Formula, Symmetry, Theory, Remark, Surface band gap as a percentage of the bulk gap at the semi-local level [%]
Ag2CdSiTe4, I-4, derived from a search for surface states (r²SCAN+rVV10), a learned potential puts a cut that couldn't be used 0.07 J/m² lower, 87
Mg3ZnSe4, P-43m, derived from a search for surface states (r²SCAN+rVV10), -, 98
LuAgSe2, P212121, derived from a search for surface states (r²SCAN+rVV10), may differ on a face or cut of like energy, 100
zinc blende AlAs, -, derived from a search for surface states (r²SCAN), -, 73